According to rev-vdW-DF2//r2SCAN+rVV10, H2S adsorbate on a bare m-ZrO2(-111) slab (coverage 0.75 per nm², intact) (remark: not checked against measurements; at best metastable, as a reacted form is lower in r2SCAN+rVV10) has an E_ads (negative for stable adsorption) of -0.75 eV.

According to r2SCAN + Boltzmann transport with a constant mean free path, 1T-TiTe2 in P-3m1 (r2SCAN structure) (remark: this method missed its lab check; without dispersion, so weakly bound layers or chains may lie too far apart; the lattice has imaginary phonons at 295 K in one or more functionals; the mean Hall coefficient's sign depends on the scattering that is assumed; so anisotropic that a polycrystal's value can lie far from the mean) has a low-field ordinary Hall constant at 295 K for a field applied along the a direction (positive if hole-like) of -39.5 ×10⁻¹⁰ m³/C, a low-field ordinary Hall coefficient RH at 295 K for B ∥ c of 1.33 ×10⁻¹⁰ m³/C and a direction-averaged ordinary low-field Hall coefficient RH at 295 K (negative for electrons) of -25.9 ×10⁻¹⁰ m³/C.

According to ωB97M-V//ωB97X-D3(BJ), the gas-phase oxidative addition of HCl to Ru(CH2CHCHCH2)(CO)2 to form RuH(CH2CHCHCH2)Cl(CO)2 has an Eckart tunnelling correction κ for the highest-energy TS at 100 °C of 1, an Eckart tunnelling correction κ for the highest-energy TS at 200 °C of 1, an Eckart tunnelling correction κ for the highest-energy TS at 300 °C of 1 and an Eckart tunnelling correction κ for the highest-energy TS at 400 °C of 1.

At the B2GP-PLYP-D3(BJ)//ωB97X-D3(BJ) level, gaseous WF5(SH) (name: pentafluoro(sulfanyl)tungsten) (remark: not checked against measurements) shows a vertical IE of 10.97 eV, an adiabatic ionisation energy of 9.98 eV, a vertical first electron affinity of 2.71 eV, an EA (adiabatic) of 3.18 eV and a VDE (anion) of 3.59 eV.

According to transition-state theory with Eckart tunneling on CCSD(T)//ωB97X-D3(BJ), the gas-phase protolysis MoO2F2 + HCl → MoO2ClF + HF (remark: the same calculation in ωB97M-V missed its lab check on rates; its basis overbinds saddles with such heavy atoms, so the barrier is probably too low) has a log10 k_HPL at 100 °C (k in cm³/molecule/s) of -18.2, a log10 k_HPL at 200 °C (k in cm³/molecule/s) of -17.1, a log10 k_HPL at 300 °C (k in cm³/molecule/s) of -16.4 and a log10 k_HPL at 400 °C (k in cm³/molecule/s) of -15.9.

According to r²SCAN, alpha-Al2O3 in R-3c has a unit-cell parameter a of 4.754 Å and a lattice parameter c of 12.980 Å. In the lab, it shows a = 4.75, c = 12.97 Å (corundum, 298 K).

At the r2SCAN ΔSCF on r2SCAN+rVV10 geometries level, a surface Ru atom (bonded to H, 6 Al and 4 Ru; level with the adsorbate-free surface's top heavy atom; one of 2 alike) beside reacted SiH3Cl (split into SiH (on Ru), 2 × H (on Ru) and Cl (on Al and Ru)) on clean (110)-oriented RuAl surface (coverage 1.00 per nm²) (remark: its lab check passed, but had no case like this; other products may be lower) shows a Ru 3d5/2 CLS relative to the substrate component of -0.06 eV, an initial-state contribution to the Ru 3d5/2 core-level shift relative to the substrate peak of 0.06 eV and a ΔBE_final(Ru 3d5/2) vs. substrate peak of -0.12 eV.

According to r2SCAN-D4//ωB97X-D3(BJ), gaseous AsHBr2 (name: dibromoarsine) (remark: not checked against measurements) has an adiabatic ionisation energy of 9.50 eV, a vertical first electron affinity of 0.50 eV, an EA (adiabatic) of 2.03 eV and a VDE (anion) of 3.68 eV.

According to ωB97X-D3(BJ), gaseous SnF2(NH2)2 (name: diamidodifluorotin) has an energy of zero-point vibrations of 1.500 eV.

According to LAK with a full core hole on r2SCAN geometries, an O atom (neighbours Zn at 1.95 Å (which has 4 O), In at 2.09 Å (6 O), In at 2.20 Å (6 O)) in a-InGaZnO (In:Ga:Zn = 2:1:2) (defect-free, quenched sample 3, 1 eV broadening, energy scale calibrated to ZnO's measured peak) (remark: not checked against measurements; a learned potential made the glass) has an absolute height of the 1st of 4 peaks in the oxygen K-edge absorption spectrum of 0.96 Mb, a cross section at the 2nd of 4 maxima in the O K-edge NEXAFS of 0.73 Mb, an O K-edge absorption cross section at the 3rd of 4 peaks of 0.56 Mb and a peak absorption cross section σ_peak at the oxygen K edge (4th peak out of 4) of 0.65 Mb.

At the LAK on r2SCAN geometries level, an O atom (neighbours In at 2.14 Å (which has 6 O), In at 2.16 Å (6 O), In at 2.17 Å (6 O); 3.02 Å from the defect) at interstitial H (charge -1; as H on metal; nearest metals Zn at 1.7 Å, In at 1.8 Å, In at 3.1 Å, Zn at 3.1 Å and In at 3.3 Å) in amorphous In-Zn oxide (In:Zn = 1:1) (remark: such values missed their lab check; a learned potential made the glass; usually not the lowest form at this charge; includes a lasting rearrangement of the glass) shows a ¹⁷O quadrupolar coupling constant C_Q of 3.36 MHz and an EFG tensor asymmetry of 0.70.

At the PBEsol on HSE06 geometries level, the model's 26 Al atoms bonded to five O in the amorphous Al2O3 in a stack of amorphous In3GaZn2O8 capped with amorphous Al2O3 (remark: atoms' shifts narrowly missed their lab check; one small model of the interface; the frozen core made Al's shifts 12% off in test molecules) shows an average Al 2p binding-energy shift in the initial-state approximation, referenced to the mean of the aluminum atoms inside the amorphous Al2O3 of 0.09 eV, a lowest initial-state contribution to the aluminum 2p chemical shift from the mean peak position inside the amorphous Al2O3 of -0.81 eV and a highest initial-state contribution to the aluminum 2p binding-energy shift relative to the mean line inside the a-Al2O3 of 0.77 eV.

According to a mean-field microkinetic model on rev-vdW-DF2 (worse than guessing on published processes), thermal-mode ALD Ru on Ru(0001) (precursor: Ru(tmm)(CO)3, tmm = trimethylenemethane, co-reactant: (CH3)2NNH2) (doses: 10 Pa for 2 s then 100 Pa for 10 s, with 5 s purges, tmm: trimethylenemethane) (remark: this model missed its lab check; the model has no sink for the precursor's carbon, so any that stays limits growth; self-limited growth, with solid C favoured; the precursor alone deposits more if its residues can form a compound) has a net Ru gain per ALD cycle at a substrate temperature of 400 °C of 2.6 atoms/nm².

At the transition-state theory on HSE06-D3(BJ)//r2SCAN+rVV10 level, the reaction N-H* + HfI4 → N-HfI3* + HI at a full inhibitor layer of acetylacetone (enol) (bound by Hacac + NH2* → C5H7O2* + NH3; 3.4 per nm²), less one molecule per cell, on a-Si3N4 slab terminated by NH2 (4.3 nm⁻²) and NH (4.3 nm⁻²) (1.16 nm² cell, gas at 10 Pa) (remark: not checked against measurements; from a constrained structure, not a true saddle; its edge-sharing tetrahedra may be unusually reactive; one patch of a glass that a learned potential made; the slab has a lower form; with estimated vibrations) shows a lg(k/s⁻¹) for the reaction starting from the adsorbed state, 250 °C of -14.5.

At the LAK on r2SCAN geometries level, an O atom (bonded to 1 Ga and 3 Zn at 1.83 to 2.30 Å) in a-Ga-Zn-O (cation ratio Ga:Zn = 1:5) (defect-free, quenched sample 1) (remark: such values missed their lab check; a learned potential made the glass) shows a ¹⁷O quadrupolar coupling constant C_Q of 2.26 MHz.

At the LAK with a full core hole on r2SCAN geometries level, an O atom (of a hydroxyl; neighbours Zn at 1.99 Å (which has 5 O), Ga at 2.07 Å (5 O), In at 2.24 Å (6 O); H at 1.025 Å; 1.03 Å from the defect) at interstitial H (charge +1; as a hydroxyl; nearest metals Zn at 2.3 Å, In at 2.6 Å, Ga at 2.7 Å, In at 2.7 Å and In at 2.9 Å) in a-InGaZnO (In:Ga:Zn = 4:1:1) (1 eV broadening, energy scale calibrated to ZnO's measured peak) (remark: not checked against measurements; a learned potential made the glass; includes a lasting rearrangement of the glass) shows an absolute height of the 1st of 2 peaks in the oxygen K-edge absorption spectrum of 0.61 Mb and a cross section at the 2nd of 2 maxima in the O K-edge NEXAFS of 1.20 Mb.